Simulation summary

At the r²SCAN level, Y₂In (space group P6₃/mmc, #194) shows a bandwidth of hyperbolic dispersion of 0.00 eV, a chroma of 5, a perceptual lightness L* of 73, an a* of 3, a b* color value (+ yellow, − blue) of 4 and a minimum ħω_p over polarizations of 2.34 eV.
According to r²SCAN, B1 BaS has a smallest direct gap of the r2SCAN band structure underlying the model of 2.66 eV. Experimentally, it has a smallest direct gap of 3.94 eV (NaCl type, single crystal, 2 K, direct gap at X point).
According to r²SCAN+rVV10, Cs₂PbSnBr₆ (space group Fm-3m, #225) has a conduction-band effective mass of 0.25 mₑ.
At the r²SCAN+rVV10 level, K₅V₃F₂₀ (space group P2₁/c, #14) shows a mass per unit volume of 3.13 g/cm³, an energy relative to the most stable decomposition products of 27 meV per atom and an E_coh per atom of 4.40 eV/atom.
At the HSE06, on the structure from r²SCAN level, InGaF₄ (space group Cmcm, #63) shows a high-frequency dielectric constant (HSE06) of 2.88.
According to r²SCAN+rVV10, Sr₂NH (space group R-3m, #166) has a calculated Eg^dir of 2.07 eV.
At the r²SCAN level, NH₄In₂Br₃ (space group P-42m, #111) shows an average volume per atom of 19.1 Å3/atom.
At the isotropic Eliashberg theory in r²SCAN level, Ti3ON2 (space group Immm) shows an isotropic Migdal–Eliashberg critical temperature of 18.7 K.